We ran RPBE//rev-vdW-DF2 on SiH3SiH2SiH2 adsorbed on Si-terminated TaSi2(10-12) precovered with 7.9 CH3 per nm² (1.53 nm² cell) (remark: the same calculation in rev-vdW-DF2 missed its lab check on clean surfaces; the surface itself rearranges; the layer rearranges into a higher form than its reference, and a lower one may exist; an adsorbed state may be short-lived; the layer has a lower arrangement that the search missed) and found that its shift in adsorption energy vs. the clean surface (positive if weaker) is 1.74 eV.
When Mg(Si)-Cᵢ in 4H-silicon carbide (cubic-like Si lattice site (k), N↑ − N↓ = 1 at charge +1 and 0 at charge 0 (moments in μB), local-minimum but not lowest-energy structure at charge 0) is calculated with hybrid DFT (HSE06) (remark: it has rearranged away from the named sites; such energies were too low in their lab check), the vertical photoluminescence energy for electron capture at charge +1 is 1.34 eV, the vertical optical ionization energy, electron to the conduction band, initial charge state 0 is 2.73 eV, the photon energy of vertical emission on hole capture at charge 0, if radiative is 0.41 eV and the E_abs for hole photoemission to the valence band from q = +1 (vertical) is 1.80 eV.
When the entrance-channel complex of the gas-phase MoF₅ + BCl₃ → MoClF₄ + BCl₂F exchange reaction (spin multiplicity 2) is calculated with ωB97X-D3(BJ), the entropy minus the summed entropies of the isolated reactants, all at 1 bar and 298 K is -149.4 J/(mol K), the sum of Hirshfeld atomic charges Σq over the fragment from reactant 1 is -0.19 e and the fragment spin population of reactant 1 is 0.99.
We ran LAK on r²SCAN geometries on a Zn atom (bonded to 3 O and 1 H; to 4 O without the defect; 1.81 Å from the defect) (the higher in coupling of 2 such) at an O vacancy holding one H (charge +1; as H on metal; the missing O was bonded to 1 In and 3 Zn; nearest metals Zn at 1.8 Å, Zn at 1.8 Å, Zn at 2.0 Å, In at 2.4 Å and Ga at 3.6 Å) in amorphous In-Ga-Zn oxide (In:Ga:Zn = 1:1:4) (remark: such values missed their lab check; a learned potential made the glass) and found that its ⁶⁷Zn quadrupolar coupling constant C_Q is -31.7 MHz.
When the point defect Ir(Y) in rhombohedral yttrium oxyfluoride is calculated with DFT (r2SCAN), the shortest Ir–O bond length, q = -2 is 2.03 Å and the displacement of Ir from the lattice site in charge state -2 is 1.22 Å.
We ran r²SCAN molecular dynamics on the recoil ejection of HfBr2 from the surface of m-HfO₂(-111) surface, modified from bare by replacing O with 2 Br (3.1 nm⁻²) (E_kick = 30.62 eV away from the surface along its normal, on HfBr₂ as a whole incl. bridging ligands, single run, 4 Hf-O and 3 Br-Hf anchoring bonds, Hf 2.50 Å below the topmost atom, 1.31 nm² cell, 0 K, fragment tracked as kicked atoms with attached ligands, dissociated ones removed) and found that its fragment magnetic moment from atomic-sphere integration, t = 312.98 fs is 0.00 Bohr magnetons.
We ran LAK + Landauer transport on Ti substituting for Si at the (111) twin boundary in MnP-type NiSi (2.63 solute atoms per nm²) (remark: the same calculation in r2SCAN missed its lab check on pure metals' clean boundaries; the solute changed the boundary's structure; may not be converged) and found that its additional specific resistance due to the solute is 0.47 fΩ m², its specific resistance (resistance × area) is 2.09 fΩ m², its mean electron reflection probability is 56.0 % and its ballistic Landauer conductance per unit area is 0.2674 ×10¹⁵ S/m².
We ran HISS on Va(Ge)-Liᵢ in diamond-cubic germanium (#227) (overall spin moment 1 μB when the defect charge is -2, 0 μB when it is -3) (remark: such values missed their lab check) and found that its vertical photoluminescence energy for electron capture at charge -2 is 0.08 eV and its E_abs for hole photoemission to the valence band from q = -2 (vertical) is 0.98 eV.
When the reaction Sn-O + HCl → Sn-Cl + H-O of one molecule with one Sn-O bond in amorphous SnO2 (at one 2.05 Å bond picked for a low transition state, with the attacked Sn bonded to 5 O, and the leaving O to 3 Sn at angles of 106° and 126° to the bond, in the product) is calculated with r²SCAN+rVV10 (remark: a learned potential made the glass; other bonds change too; the molecule falls apart with no barrier; the attacked bond doesn't fully break), the partial charge of the attacked tin from Bader analysis is 2.48 e, the net Bader charge on the departing O is -1.30 e, the Bader charge of the chlorine from the molecule is -0.61 e and the AIM charge on the hydrogen atom being transferred is 0.64 e.
When dicobalt hexacarbonyl tert-butylacetylene adsorbed on clean Ir(111) (molecular adsorption, coverage 0.63 nm⁻²) is calculated with r²SCAN+rVV10 (remark: partly dissociated, with a bond stretched by over 18%; at best metastable, as a reacted form is lower in r2SCAN+rVV10), the energy cost of deforming the surface to its adsorbed geometry is 1.14 eV, the E_def(adsorbate) is 7.81 eV, the interaction energy of the strained adsorbate and surface in the distortion/interaction analysis is -14.94 eV and the E_ads,nl (nonlocal dispersion part of the adsorption energy) is -1.68 eV.
When interstitial N₂ in amorphous Ga-Zn-O (Ga:Zn = 5:1) (void-adjacent site average) is calculated with DFT (r2SCAN) (remark: a learned potential made the glass; not checked against measurements; a lower hop is often missed; one hop doesn't show how mobile it is), the lowest single-hop diffusion barrier for N₂ (q = 0) is 1.78 eV.
We ran binary-encounter-Bethe (BEB) theory on G0W0 levels//ωB97X-D3(BJ) on gaseous SeH(NHtBu) (name: (tert-butylamido)hydridoselenium) (remark: not checked against measurements) and found that its energy of the electron-impact ionisation cross-section maximum is 70 eV.
When a Ga atom (bonded to 3 N at 1.93 to 2.00 Å and 1 O at 2.10 Å; 0.0 Å from the defect's centre; 0.7 Å into the Al0.25Ga0.75N from the interface at the metal face (0001) of Al0.25Ga0.75N) at a Ga dangling bond (backed by three N) (charge +1; 0.7 Å into the Al0.25Ga0.75N from the interface at the metal face (0001) of Al0.25Ga0.75N) in a stack of SiO₂ on polar Al₀.₂₅Ga₀.₇₅N surfaces is calculated with r²SCAN ΔSCF on HSE06 geometries (remark: atoms' shifts narrowly missed their lab check; one small model of the interface), the Ga 2p binding energy shift referenced to the average in the interior of defect-free Al₀.₂₅Ga₀.₇₅N is 1.22 eV.
We ran DFT (r2SCAN) on a V_O–N pair near the Al₂O₃/GaN(0001) heterointerface (0.8 Å into amorphous Al₂O₃ from interface 1 (Ga face, (0001), of GaN)) (remark: one site in one model; shallow levels aren't counted) and found that its stable charge state at the VBM of GaN is 1 e and its thermodynamically stable charge state at EF = E_CBM in GaN is -1 e.
We ran ωB97M-V/SMD//B3LYP-D4 on the aqueous cleavage of the Ti-O bond of TiF3-OSi(OH)3 (a cluster model of a silicate of Ti) by HF with H3O⁺ (3 further explicit waters, etchant at 1 mol/L, its parts already together, a path on which the metal first binds the new group) (remark: this method missed its lab check; includes the metal's uptake of water; the metal may hold too few waters; forms with a further bridge, which can be much lower, were left out) and found that its Gibbs free energy of the reactant complex relative to the separated reactants at 25 °C is -16.3 kJ mol⁻¹, its Gibbs energy of activation for TS1 measured from the separated reactants (Ti-F formation and H transfer, 25 °C) is 8.8 kJ mol⁻¹, its Gibbs energy change at 25 °C from the separated reactants to the first intermediate (bond uncleaved, metal bearing a new group other than water) is -32.5 kJ mol⁻¹, its ΔG of TS2 vs. separated reactants (H transfer, 25 °C) is -25.2 kJ mol⁻¹, its Gibbs free energy change at 25 °C from the separated reactants to the second intermediate, with the bond intact and a new non-water ligand on the metal center is -36.7 kJ mol⁻¹ and its free energy at 25 °C of the third activated complex (cleavage of the Ti-O bond) with the separated reactants taken as zero is -0.8 kJ mol⁻¹.
When a B atom (in B2H5; bonded to 4 H and B) of the adsorbed product of the step B2H6 → H* + B2H5* (B2H6 dissociates at its B-H bond) on bare Mo(110) surface (surface coverage 0.89 nm⁻²) is calculated with RPBE ΔSCF on r²SCAN+rVV10 geometries (remark: its lab check passed, but had no case like this; the product may have lower forms), the B 1s binding energy (referenced to the Fermi level, calibrated to one measured line) is 188.90 eV.
We ran HSE06 on r²SCAN geometries on an In atom (bonded to 5 O; 3.45 Å from the defect) at an O vacancy (charge +2; the missing O was bonded to 1 In and 3 Zn; nearest metals Zn at 1.8 Å, Zn at 2.0 Å, In at 2.7 Å, Zn at 2.7 Å and In at 3.3 Å) in amorphous In-Zn oxide (In:Zn = 2:1) (remark: such values missed their lab check, which had only other elements; a learned potential made the glass) and found that its quadrupole coupling constant C_Q of ¹¹⁵In is -193 MHz.
We ran DFT (r2SCAN) on Arᵢ diffusion in disilicon dinitride oxide (#36) (path: the lowest for long-range travel along one line, charge 0) (remark: not checked against measurements) and found that its energy barrier to migration with the cell volume changed hydrostatically by -1.5% is 0.825 eV, its energy barrier to migration with the cell volume changed hydrostatically by +1.5% is 0.786 eV, its hopping barrier for (001) biaxial strain of -2% is 0.951 eV, its hopping barrier for (001) biaxial strain of +2% is 0.708 eV, its hopping barrier at ε = -1% under uniaxial stress σ ∥ [100] is 0.804 eV and its hopping barrier at ε = +1% under uniaxial stress σ ∥ [100] is 0.809 eV.
We ran ωB97X-D3(BJ) on gaseous MnEt(CO)4⁻ (doublet, rearranged, anion of: tetracarbonyl(ethyl)manganese) and found that its shortest d(Mn–C) is 1.787 Å.
We ran PBEsol + Kubo-Greenwood on Ru₃₆Si₅₄N₁₀ with an amorphous structure (melt-quenched, static structure) (remark: the same calculation in r2SCAN missed its lab check on glasses; the true value may be far higher, owing to localization; glasses richer in Si come out far too low; quenched so fast that a real film may be bonded otherwise; a learned potential made the glass) and found that its residual resistivity is 673 micro-ohm cm.
We ran rev-vdW-DF2//r²SCAN+rVV10 on the reaction MoCl5 → MoCl4* + Cl* (dissociative adsorption) on pristine Pd(111) surface (1.05 nm² surface cell) (remark: r2SCAN+rVV10 missed its lab check on barriers; its electronic state is in doubt) and found that its activation energy from the adsorbed state is 0.10 eV, its apparent barrier referenced to separated reactants is -3.13 eV and its Ea,rev is 0.18 eV.
When Os on Zr's site in monoclinic ZrO2 (P21/c) (charge -3, spin 1/2, about C1 symmetry) is calculated with hybrid DFT (HSE06) (remark: this charge is never the stable one), the total spin population on the O atoms is 0.15 electrons, the total spin population on the Os atoms is 0.91 electrons and the total spin population on the Zr atoms is -0.06 electrons.
We ran r²SCAN+rVV10//rev-vdW-DF2 on the reaction Al(acac)Cl2* → Al(acac)Cl* + Cl* on Al-terminated NiAl(100) (acac: acetylacetonate) (remark: the same calculation in rev-vdW-DF2 missed its lab check) and found that its TS energy vs. gas-phase reactant is -3.76 eV.
When one impact of a neutral 50 eV Ar atom on rearranged a-Si₃N₄ + F + NH system (incident at 75° from the normal, on a line that passes 0.80 Å from H 0.7 Å above the top and 1.53 Å from N at the top, slab at 0 K, at the moment of the greatest force on the projectile) is calculated with r²SCAN molecular dynamics (remark: one trajectory, not a mean; a learned potential made the glass), the force acting on the projectile is 26.1 eV/Å, the separation between the projectile and its nearest F neighbour is 1.60 Å, the signed depth of the projectile from the uppermost host atom (positive downward) is -1.66 Å and the kinetic energy of the projectile is 30.56 eV.